DFT results

[r²SCAN+rVV10] tetragonal (P42/nmc) ZrO₂ co-doped with Al on 6.25% and Ga on 6.25% of the cation sites, with compensating vacancies on 3.12% of the O sites, zero stress, one Zr₂₈Al₂Ga₂O₆₂ special quasirandom structure (SQS) (remark: not checked against measurements; the tetragonal cell is distorted, and is tetragonal only on average): K_VRH = 199 GPa, VRH shear modulus = 77 GPa
[r²SCAN+rVV10] monoclinic (P21/c) Hf₀.₅Zr₀.₅O₂ where La and Ga occupy 3.12% and 3.12% of the cation sites and compensating vacancies occupy 1.56% of the O sites, zero stress, one Hf₁₅Zr₁₅LaGaO₆₃ special quasirandom structure (SQS) (remark: not checked against measurements): K_VRH = 181 GPa, VRH shear modulus = 90 GPa
[r²SCAN+rVV10] monoclinic (P21/c) ZrO₂ where Gd and Sc occupy 6.25% and 6.25% of the cation sites and compensating vacancies occupy 3.12% of the O sites, zero stress, one Zr₂₈Gd₂Sc₂O₆₂ special quasirandom structure (SQS) (remark: not checked against measurements): K_VRH = 181 GPa, VRH shear modulus = 84 GPa
[r²SCAN+rVV10] charge-compensated La/Y co-doped polar orthorhombic ZrO₂ (Pca2_1) with La on 3.12% and Y on 3.12% of cation sites and vacancies on 1.56% of O sites, zero stress, one Zr₃₀LaYO₆₃ special quasirandom structure (SQS) (remark: not checked against measurements): K_VRH = 199 GPa, VRH shear modulus = 101 GPa
[PBEsol] polar orthorhombic (Pca21) Hf0.5Zr0.5O2 with Nb on 12.5% of the cation sites and N on 6.25% of the anion sites, stress-free, one quasi-random Hf14Zr14Nb4O60N4 cell (remark: not checked against measurements): K_VRH = 215 GPa, VRH shear modulus = 108 GPa
[r²SCAN+rVV10] tetragonal (P42/nmc) Hf0.5Zr0.5O2 with Fe on 18.8% of the cation sites and compensating vacancies on 4.69% of the O sites, stress-free, one quasi-random Hf13Zr13Fe6O61 cell (remark: not checked against measurements; the tetragonal cell is distorted, and is tetragonal only on average): K_VRH = 182 GPa, VRH shear modulus = 75 GPa
[r²SCAN+rVV10] tetragonal (P42/nmc) ZrO₂ co-doped with 12.5 at.% Ga and 12.5 at.% Ta (cation basis), zero stress, one Zr₂₄Ga₄Ta₄O₆₄ special quasirandom structure (SQS) (remark: not checked against measurements; the tetragonal cell is distorted, and is tetragonal only on average): K_VRH = 174 GPa, VRH shear modulus = 47 GPa
[HSE06] charge-compensated La/Ce co-doped polar orthorhombic HfO₂ (Pca2_1) with La on 12.5% and Ce on 6.25% of cation sites and vacancies on 3.12% of O sites, zero stress, one Hf₂₆La₄Ce₂O₆₂ special quasirandom structure (SQS) (remark: not checked against measurements; the polar phase is strongly distorted): K_VRH = 191 GPa, VRH shear modulus = 89 GPa
[LDA] polar orthorhombic (Pca21) Hf₀.₂₅Zr₀.₇₅O₂ with Ce on 3.12% of the cation sites, zero stress, one Zr₂₄Hf₇CeO₆₄ special quasirandom structure (SQS) (remark: not checked against measurements): K_VRH = 226 GPa, VRH shear modulus = 110 GPa
[PBEsol] polar orthorhombic (Pca21) HfO2 with Ba on 3.12% of the cation sites and compensating vacancies on 1.56% of the O sites, stress-free, one quasi-random Hf31BaO63 cell (remark: not checked against measurements): K_VRH = 204 GPa, VRH shear modulus = 105 GPa
[LDA] La:HfO₂ (polar Pca2_1, 12.5% cation substitution, dopants clustered on adjacent sites, compensating vacancies on 3.12% of O sites), variable-cell relaxation to zero stress, Hf₂₈La₄O₆₂ supercell (remark: not checked against measurements; the polar phase is strongly distorted; uncertain, as one strain is very soft): K_VRH = 198 GPa, VRH shear modulus = 73 GPa
[r²SCAN+rVV10] polar orthorhombic (Pca21) HfO2 with Al on 6.25% of the cation sites, Si on 3.12% of the cation sites and compensating vacancies on 1.56% of the O sites, stress-free, one quasi-random Hf29Al2SiO63 cell (remark: not checked against measurements; uncertain, as one strain is very soft): K_VRH = 200 GPa, VRH shear modulus = 72 GPa
[r²SCAN+rVV10] polar orthorhombic (Pca21) Hf₀.₂₅Zr₀.₇₅O₂ with Ge on 3.12% of the cation sites, zero stress, one Zr₂₄Hf₇GeO₆₄ special quasirandom structure (SQS) (remark: not checked against measurements): K_VRH = 207 GPa, VRH shear modulus = 106 GPa
[PBEsol] polar orthorhombic HfO₂ (space group Pca2_1) with 6.25% of the cations replaced by Lu and 6.25% by Ta, zero stress, one Hf₂₈Lu₂Ta₂O₆₄ special quasirandom structure (SQS) (remark: not checked against measurements): K_VRH = 217 GPa, VRH shear modulus = 111 GPa
[r²SCAN] polar orthorhombic (Pca21) HfO₂ with Te on 3.12% of the cation sites, zero stress, one Hf₃₁TeO₆₄ special quasirandom structure (SQS) (remark: not checked against measurements): K_VRH = 217 GPa, VRH shear modulus = 116 GPa
[r²SCAN+rVV10] charge-compensated Al/Ge co-doped polar orthorhombic ZrO₂ (Pca2_1) with Al on 12.5% and Ge on 6.25% of cation sites and vacancies on 3.12% of O sites, zero stress, one Zr₂₆Al₄Ge₂O₆₂ special quasirandom structure (SQS) (remark: not checked against measurements; the polar phase is strongly distorted; uncertain, as one strain is very soft): K_VRH = 149 GPa, VRH shear modulus = 54 GPa